Simulation summary

formula; functional; remark; result
melt-quenched amorphous SiC (mass density 2.539 g cm⁻³); r2SCAN+rVV10; "a learned potential made the glass; the glass is under strong stress; this method failed its lab check; its conductivities tend to be low"; Allen–Feldman thermal conductivity κAF at T = 600 K 1.49 W/m-K
melt-quenched amorphous Si0.577C0.282N0.141:H (22 at.% H, mass density 2.372 g cm⁻³); r2SCAN+rVV10; "a learned potential made the glass; this method failed its lab check; its conductivities tend to be low"; "Allen–Feldman thermal conductivity κAF at T = 100 K 0.375 W/m-K; Allen–Feldman thermal conductivity κAF at T = 150 K 0.559 W/m-K; Allen–Feldman thermal conductivity κAF at T = 200 K 0.687 W/m-K; Allen–Feldman thermal conductivity κAF at T = 250 K 0.776 W/m-K; Allen–Feldman thermal conductivity κAF at T = 400 K 0.922 W/m-K; Allen–Feldman thermal conductivity κAF at T = 500 K 0.969 W/m-K"
melt-quenched amorphous silicon-tellurium-selenium (29 at.% Si, 31 at.% Te and 40 at.% Se); r2SCAN+rVV10; "a learned potential made the glass; this method failed its lab check; its conductivities tend to be low"; Allen–Feldman thermal conductivity κAF at T = 600 K 0.126 W/m-K
melt-quenched amorphous SiC1.231N0.333 (mass density 2.506 g cm⁻³); r2SCAN+rVV10; "a learned potential made the glass; this method failed its lab check; its conductivities tend to be low"; Allen–Feldman thermal conductivity κAF at T = 600 K 1.36 W/m-K
melt-quenched amorphous germanium-antimony-tellurium (24 at.% Ge, 8 at.% Sb and 68 at.% Te); r2SCAN+rVV10; "a learned potential made the glass; this method failed its lab check; its conductivities tend to be low"; "Allen–Feldman thermal conductivity κAF at T = 100 K 0.124 W/m-K; Allen–Feldman thermal conductivity κAF at T = 150 K 0.129 W/m-K; Allen–Feldman thermal conductivity κAF at T = 200 K 0.130 W/m-K; Allen–Feldman thermal conductivity κAF at T = 250 K 0.131 W/m-K; Allen–Feldman thermal conductivity κAF at T = 400 K 0.132 W/m-K; Allen–Feldman thermal conductivity κAF at T = 500 K 0.132 W/m-K"
melt-quenched amorphous In25.3Hf10.7Zn2.3O61.7; r2SCAN+rVV10; "a learned potential made the glass; this method failed its lab check; its conductivities tend to be low"; Allen–Feldman thermal conductivity κAF at T = 600 K 0.899 W/m-K
melt-quenched amorphous Si24.4Zr6.5Ca3.8Al3.4O44.6N17.3; r2SCAN+rVV10; "a learned potential made the glass; this method failed its lab check; its conductivities tend to be low"; Allen–Feldman thermal conductivity κAF at T = 600 K 1.05 W/m-K
non-crystalline TiZrOx (Ti:Zr = 84:16); r2SCAN+rVV10; "a learned potential made the glass; this method failed its lab check; its conductivities tend to be low"; "Allen–Feldman thermal conductivity κAF at T = 100 K 0.532 W/m-K; Allen–Feldman thermal conductivity κAF at T = 150 K 0.791 W/m-K; Allen–Feldman thermal conductivity κAF at T = 200 K 0.981 W/m-K; Allen–Feldman thermal conductivity κAF at T = 250 K 1.12 W/m-K; Allen–Feldman thermal conductivity κAF at T = 400 K 1.33 W/m-K; Allen–Feldman thermal conductivity κAF at T = 500 K 1.40 W/m-K"
melt-quenched amorphous Ta20.1Ga11.8O68.1; r2SCAN+rVV10; "a learned potential made the glass; this method failed its lab check; its conductivities tend to be low"; Allen–Feldman thermal conductivity κAF at T = 600 K 0.754 W/m-K
melt-quenched amorphous antimony-selenium (28 at.% Sb and 72 at.% Se); r2SCAN+rVV10; "a learned potential made the glass; this method failed its lab check; its conductivities tend to be low"; Allen–Feldman thermal conductivity κAF at T = 600 K 0.157 W/m-K
melt-quenched amorphous arsenic-tellurium-selenium-sulfur (30 at.% As, 26 at.% Te, 20 at.% Se and 24 at.% S); r2SCAN+rVV10; "a learned potential made the glass; this method failed its lab check; its conductivities tend to be low"; Allen–Feldman thermal conductivity κAF at T = 600 K 0.142 W/m-K
melt-quenched amorphous ITZO (Sn:In:Zn = 53:35:12); r2SCAN+rVV10; "a learned potential made the glass; this method failed its lab check; its conductivities tend to be low"; Allen–Feldman thermal conductivity κAF at T = 600 K 0.929 W/m-K
melt-quenched amorphous Hf20.2Al12.8Zr2.5O64.5; r2SCAN+rVV10; "a learned potential made the glass; this method failed its lab check; its conductivities tend to be low"; Allen–Feldman thermal conductivity κAF at T = 600 K 1.06 W/m-K
amorphous Ge30Si30Se40; r2SCAN+rVV10; "a learned potential made the glass; this method failed its lab check; its conductivities tend to be low"; "Allen–Feldman thermal conductivity κAF at T = 100 K 0.180 W/m-K; Allen–Feldman thermal conductivity κAF at T = 150 K 0.198 W/m-K; Allen–Feldman thermal conductivity κAF at T = 200 K 0.207 W/m-K; Allen–Feldman thermal conductivity κAF at T = 250 K 0.211 W/m-K; Allen–Feldman thermal conductivity κAF at T = 400 K 0.217 W/m-K; Allen–Feldman thermal conductivity κAF at T = 500 K 0.218 W/m-K"
amorphous Si40Al31Hf29 oxynitride with 13% N; r2SCAN+rVV10; "a learned potential made the glass; this method failed its lab check; its conductivities tend to be low"; Allen–Feldman thermal conductivity κAF at T = 600 K 0.971 W/m-K
amorphous Zn42Sn27W18Si13 oxide; r2SCAN+rVV10; "a learned potential made the glass; this method failed its lab check; its conductivities tend to be low"; Allen–Feldman thermal conductivity κAF at T = 600 K 0.691 W/m-K
melt-quenched amorphous Si33Zr2.5O51.6N12.9; r2SCAN+rVV10; "a learned potential made the glass; the cells have voids; this method failed its lab check; its conductivities tend to be low"; "Allen–Feldman thermal conductivity κAF at T = 100 K 0.407 W/m-K; Allen–Feldman thermal conductivity κAF at T = 150 K 0.592 W/m-K; Allen–Feldman thermal conductivity κAF at T = 200 K 0.726 W/m-K; Allen–Feldman thermal conductivity κAF at T = 250 K 0.824 W/m-K; Allen–Feldman thermal conductivity κAF at T = 400 K 1.00 W/m-K; Allen–Feldman thermal conductivity κAF at T = 500 K 1.07 W/m-K"
melt-quenched amorphous silicon-antimony-tellurium (25 at.% Si, 7 at.% Sb and 68 at.% Te); r2SCAN+rVV10; "a learned potential made the glass; this method failed its lab check; its conductivities tend to be low"; Allen–Feldman thermal conductivity κAF at T = 600 K 0.116 W/m-K
melt-quenched amorphous tin-tellurium-selenium (15 at.% Sn, 78 at.% Te and 7 at.% Se); r2SCAN+rVV10; "a learned potential made the glass; this method failed its lab check; its conductivities tend to be low"; "Allen–Feldman thermal conductivity κAF at T = 100 K 0.136 W/m-K; Allen–Feldman thermal conductivity κAF at T = 150 K 0.141 W/m-K; Allen–Feldman thermal conductivity κAF at T = 200 K 0.142 W/m-K; Allen–Feldman thermal conductivity κAF at T = 250 K 0.143 W/m-K; Allen–Feldman thermal conductivity κAF at T = 400 K 0.144 W/m-K; Allen–Feldman thermal conductivity κAF at T = 500 K 0.145 W/m-K"
melt-quenched amorphous Si13.3Nb10.1Ge8.2O68.4; r2SCAN+rVV10; "a learned potential made the glass; the cells have voids; this method failed its lab check; its conductivities tend to be low"; Allen–Feldman thermal conductivity κAF at T = 600 K 0.760 W/m-K
an amorphous solid of 38.3% CaO, 18.5% Al2O3, 36.8% SiO2, 6.5% MgO by moles; r2SCAN+rVV10; "a learned potential made the glass; this method failed its lab check; its conductivities tend to be low"; "Allen–Feldman thermal conductivity κAF at T = 100 K 0.481 W/m-K; Allen–Feldman thermal conductivity κAF at T = 150 K 0.676 W/m-K; Allen–Feldman thermal conductivity κAF at T = 200 K 0.805 W/m-K; Allen–Feldman thermal conductivity κAF at T = 250 K 0.893 W/m-K; Allen–Feldman thermal conductivity κAF at T = 400 K 1.04 W/m-K; Allen–Feldman thermal conductivity κAF at T = 500 K 1.08 W/m-K"
melt-quenched amorphous Ta21.6Ga6.1Ba4.5O67.7; r2SCAN+rVV10; "a learned potential made the glass; this method failed its lab check; its conductivities tend to be low"; Allen–Feldman thermal conductivity κAF at T = 600 K 0.741 W/m-K
melt-quenched amorphous Ta23.5Mg6Al2.2O68.2; r2SCAN+rVV10; "a learned potential made the glass; this method failed its lab check; its conductivities tend to be low"; Allen–Feldman thermal conductivity κAF at T = 600 K 0.865 W/m-K
melt-quenched amorphous Ta19.4La7.4Al5.5O67.7; r2SCAN+rVV10; "a learned potential made the glass; this method failed its lab check; its conductivities tend to be low"; Allen–Feldman thermal conductivity κAF at T = 600 K 0.812 W/m-K